r2SCAN0 gives CsLi2TeBr [I4mm] a theoretical direct band gap of 4.559 eV.
HISS gives Pt8Ta [I4/mmm, #139] a mean atomic volume of 15.1 Å³/atom.
HSE06 predicts that WPtNi [P4/nmm] has a net spin moment of 0.36 μ_B/atom.
PBEsol predicts that In2ScYN4 [C2/m, #12] (remark: without LO-TO splitting) has a maximum zone-center phonon frequency (no LO-TO splitting) of 578 1/cm.
HSE06 predicts that Al3Ga2InAs4Sb2 [Cm, #8] (-3% [100] uniaxial strain) has a theoretical direct band gap of 0.771 eV.
PBEsol predicts that TiNb5Al2C4 [P3m1] has a lowest q = 0 optical phonon frequency ν_opt (minus sign if imaginary) of 66.16 1/cm, a phonon resistivity ρph perpendicular to c at room temperature of 30.05 micro-ohm cm, an e-ph resistivity at room temperature (I ∥ c) of 142.2 micro-ohm cm, an EPC constant λ of 0.383 and a mean free path of electrons at room temperature of 6.210 nm.
LDA predicts that InBN2 [P-4m2] (remark: without LO-TO splitting) has a maximum zone-center phonon frequency (no LO-TO splitting) of 897 1/cm.
TASK predicts that Li2CdPbBr6 [R3] has an electron effective mass m* of 1.06 mₑ.
HSE06 gives zinc-blende InP (-1.5% biaxial strain parallel to (110)) a theoretical direct band gap of 1.429 eV. In the lab, unstrained InP (cubic, F-43m) shows a band gap of 1.34 eV (293 K).
vdW-DF-cx gives Au2MgSiSe4 [I-42m, #121] an E_f of -0.26 eV per atom.
HSE06+D3(BJ) predicts that C2F6S [P21/m, #11] (at 3 gigapascals) (remark: without LO-TO splitting) has a maximum zone-center phonon frequency (no LO-TO splitting) of 1895 1/cm.
LDA gives Hg2AgBSe4 [I-4, #82] a lowest q = 0 optical phonon frequency ν_opt (minus sign if imaginary) of 18.00 1/cm.